We ran r²SCAN on a skutterudite iridium triphosphide(310) slab (Im-3) (outermost layer P, subsurface 2 P, 2 P (out of 3 P) and 2 Ir, from the bulk band edges) and found that its electron affinity is 4.2 eV. When an AgBiCu2F8(112) slab (I422) (outermost layer F, subsurface F, F, F and AgBiCu2, from the bulk band edges) is calculated with HSE06, the electron affinity is 4.0 eV. When a nickel pyrovanadate(001) slab (P2_1/c) (outermost layer O (out of NiVO), subsurface a half-occupied layer of O, NiV (out of NiVO) and O, from the bulk band edges) is calculated with r²SCAN+U, the electron affinity is 5.4 eV. We ran r²SCAN on a CaCoN3(11-1) slab (C2/m) (outermost layer N, subsurface N and CaCoN, from the bulk band edges) and found that its electron affinity is 3.1 eV. When a MgO4Te(001) slab (P2/c) (outermost layer O, subsurface O and MgTe, from the bulk band edges) is calculated with r²SCAN, the electron affinity is 5.5 eV. When the (10-11) surface of SiO2 (P6222) (ending in O over Si, from the bulk band edges) is calculated with r²SCAN, the electron affinity is 1.8 eV. Measurements on SiO2 (amorphous) find an electron affinity of 0.9 eV (298 K). We ran r²SCAN+rVV10 on an As3Ga4Sb(210) slab (P-43m) (outermost layer a half-occupied layer of Ga, subsurface Ga and 2 As, from the bulk band edges) and found that its electron affinity is 4.4 eV. When an inverse spinel zinc orthostannate(110) slab (Imma) (outermost layer a half-occupied layer of Zn, subsurface ZnSnO4, from the bulk band edges) is calculated with r²SCAN, the electron affinity is 4.5 eV. When Zn2SnO4 (Fd-3m) is measured, the electron affinity is 4.33 eV.